Calculated properties

| Crystal | Case | Method | Remark | Result |
|---|---|---|---|---|
| wurtzite-structure GaN containing 16.7 at.% zinc and 16.7 at.% titanium relative to total cations | unstressed, one Ga$_{32}$Zn$_8$Ti$_8$N$_{48}$ SQS, uniform polarity inversion across the flat-layer hexagonal state | r²SCAN+rVV10 | not checked against measurements | switching barrier E$_b$ 305.4 meV per formula unit; ΔE between final and initial polarization states, E$_{final}$ − E$_{initial}$, with dopants kept on their original sites -0.3 meV per formula unit; ferroelectric polarization P$_s$ along c, half of the total reversal 2P_s 130.1 μC/cm² |
| wurtzite-structure AlN with 8.33% of its cation sites occupied by In | (0001) film, +2% biaxial strain, Al$_{44}$In$_4$N$_{48}$ SQS cell, homogeneous polarization switching via the h-BN-like structure | PBEsol | not checked against measurements | switching barrier E$_b$ 294.2 meV per formula unit; ΔE between final and initial polarization states, E$_{final}$ − E$_{initial}$, with dopants kept on their original sites 0.0 meV per formula unit; ferroelectric polarization P$_s$ along c, half of the total reversal 2P_s 122.2 μC/cm² |
| aluminum-doped ZrO$_2$ in the polar Pca2_1 phase, Al on 12.5% of cation sites with compensating V_O on 3.12% of O sites | unstressed, one Zr$_{28}$Al$_4$O$_{62}$ SQS, uniform polarization inversion, SA-type oxygen displacement across the cation planes, Pbcm structure on the path | HSE06 on r²SCAN+rVV10 geometries | not checked against measurements; the polar phase is strongly distorted | switching barrier E$_b$ 185.4 meV per formula unit |
| polar orthorhombic (Pca21) HfO2 | (111) film at 0% biaxial strain, uniform polarization reversal through the tetragonal structure | LDA | not checked against measurements | switching barrier E$_b$ 79.7 meV per formula unit; ferroelectric polarization P$_s$ along c, half of the total reversal 2P_s 56.8 μC/cm² |